DFT results

crystal  symmetry  functional  remark  result
orthorhombic PtCuO₂  Pmna  r2SCAN  -  calculated lowest direct bandgap 1.00 eV
orthorhombic ZrCu₂Tl₂Te₄  C222  HSE06  -  calculated lowest direct bandgap 1.59 eV; calculated band gap with SOC 0.82 eV
tetragonal Er₂Ba₃O₅I₂  I4/mmm  HSE06  4f levels left out  calculated lowest direct bandgap 5.04 eV
6H-ZnTlF₃  -  HSE06  -  calculated lowest direct bandgap 5.59 eV
monoclinic Ta₃GdO₉  P2₁/m  HSE06  -  calculated lowest direct bandgap 5.05 eV
tetragonal ordered InSb₀.₅P₀.₅  P4̄m2  r2SCAN+rVV10  -  calculated lowest direct bandgap 0.10 eV
tetragonal Ga₂AgAsSe₂  I4̄m2  r2SCANh  -  calculated lowest direct bandgap 0.92 eV; calculated band gap with SOC 0.84 eV; mass per unit volume 5.51 g cm⁻³; signed distance to the hull of all other phases (positive above) 24 meV/atom
rhombohedral NaBS₂  R3̄c  HSE06  -  calculated lowest direct bandgap 3.48 eV
rhombohedral ordered SnTa₀.₅Nb₀.₅P₃O₁₂  R3  r2SCANh  -  calculated lowest direct bandgap 4.79 eV; calculated band gap with SOC 4.74 eV; mass per unit volume 3.76 g cm⁻³; signed distance to the hull of all other phases (positive above) -1 meV/atom
M'-TaGdO₄  -  HSE06  -  calculated lowest direct bandgap 6.09 eV
monoclinic Ag₂Ba₃S₄  C2/m  HSE06  -  calculated lowest direct bandgap 2.69 eV
tetragonal ordered Mg₀.₂Hg₀.₈Te  I4̄  HSE06  -  calculated lowest direct bandgap 0.63 eV